Calculated properties

- Ir5TaZr6 [Cmmm]: r²SCAN states at the Fermi level 0.52 per eV per atom
- GaNiPdZn [P4mm]: r²SCAN states at the Fermi level 0.41 per eV per atom
- SmRuSi [P4/nmm]: r²SCAN states at the Fermi level 0.72 per eV per atom
- PdSb3Zr2 [P-4m2]: r²SCAN states at the Fermi level 0.45 per eV per atom